Simulation summary

Crystal, Case, Theory, Remark, Energy of the initial state relative to the neutral dangling bond alone and H2 in the gas [eV], Energy of the transition state relative to the neutral dangling bond alone and H2 in the gas [eV], Energy of the final state relative to the neutral dangling bond alone and H2 in the gas [eV], Reaction energy from separated reactants to separated products [eV]
a C dangling bond (backed by three Si) near the interface of SiO2 on the polar faces of 4H-SiC, "0.8 Å into the 4H-SiC from interface 2, the C face, (000-1), of 4H-SiC against SiO2, total charge 0, reaction: C• + H2 → C-H + H", RPBE, one path at one site in one model; the same calculation in HSE06 missed its lab check, 0.19, 0.98, 0.52, 0.38
nitrided SiO2 on Si(001), "Si dangling bond (backed by three Si, a centre of the Pb family) near the interface, 1.0 Å into the Si from interface 1, total charge 0, reaction: Si• + H2 → Si-H + H", r2SCAN, "one path at one site in one model; the released atom ends up bonded, not free; the same calculation in HSE06 missed its lab check", 0.78, 1.01, 0.75, 1.44
an N dangling bond (backed by two Si) near the interface of Si3N4 on the polar faces of Al0.25Ga0.75N, "3.3 Å into the amorphous Si3N4 from interface 1, the metal face, (0001), of Al0.25Ga0.75N against Si3N4, total charge 0, reaction: N• + H2 → N-H + H", HISS, one path at one site in one model; not checked against measurements, 0.44, 0.80, -0.17, -0.34